DFT results

RbGa2F7 (Cmmm) | HSE06+BSE | Eb^exc of the direct-exciton ground state: 1.106 eV | EX (lowest bright state): 5.221 eV | n(589 nm) with excitonic effects: 1.590
tetragonal MgWRh₂ (P4/mmm, no. 123), (110) facet, 6.1 Å film | MS-PBEl | work function: 4.34 eV
Ti3AgCu4 (Pmm2), neutral Ag vacancy, 32-atom cell, from the pure elements | HSE06 (remark: doubtful: it includes the strain energy of another functional's geometry) | defect formation enthalpy ΔHf: 0.93 eV
orthorhombic Sc₅ZrRu₆ (Immm, no. 71), (001) facet, 20.2 Å film | PBEsol | work function: 4.13 eV
rhombohedral W₅Al₂C₃ (R3̄m, no. 166), tungsten-site molybdenum (Mo_W) (site 3 of 3), 1 in 20 | PBEsol (remark: doubtful: the cells may differ in a second way, such as a distortion that only some of them made, so their differences needn't come from the stated change) | ΔE_sub: -0.66 eV
SrBiO2Br (P21/m), (010) surface, 6.4 Å film | LDA (remark: doubtful: the cell's symmetry or starting geometry may have kept it from a lower structure) | VBM depth below vacuum: 5.52 eV
tetragonal CoPtNiAl₃ (P4/mmm, no. 123), platinum-site gold (Au_Pt), 1 in 8 | r²SCAN | ΔE_sub: 1.47 eV
orthorhombic ordered Cd₀.₅Zn₀.₅O (Pna2₁, no. 33), (010) facet, 10.3 Å film | r²SCAN+D3(BJ)-ATM | VBM depth below vacuum: 5.98 eV